First-principles data

Q: What does MACE-MPA-0 (machine-learned potential) give for TaNb₃C₂N₂ (Pmm2, no. 25)?
A: The volume is 11 Å³/atom.

In experiments on ZnS (P63mc), the band gap is 3.85 eV (4H).
Task: estimate the HSE06@PBE result for 4H-ZnS (P63mc).
Answer: calculated smallest direct gap 3.437 eV

Task: estimate the PBEsol result for AlIn₂GaO₆ (R3, no. 146).
Answer: formation energy -2.0 eV/atom

Q: What does PBEsol give for a 2D sheet of InSe?
A: The ionization potential is 6.0 eV.

Task: estimate the SCAN result for Li3In (Fm-3m) (on the lattice of Li3Cd).
Answer: density of states within about 0.2 eV of the Fermi level 0.377 states/eV per atom and mean Fermi velocity 8.934 10⁵ m/s

Task: estimate the PBEsol result for Ba2Hf2SiCl5 (Immm).
Answer: density 5.486 g/cm³, mean distance to the nearest neighbour 2.698 Å, lattice constant a 3.942 Å, lattice constant b 7.790 Å, lattice constant c 16.50 Å and mean distance from the Ba site to its 7 nearest neighbours 3.082 Å

Q: What does HSE06@PBE give for InAl₂PAs₂ (Imm2, no. 44)?
A: The calculated band gap is 1.8 eV.

Q: What does r2SCAN+rVV10 give for AlSb (F-43m) (+1.6% uniaxial strain along [110])?
A: The energy relative to the unstrained cell is 1.919 meV/atom and the uniaxial stress, positive in tension is 1.310 GPa.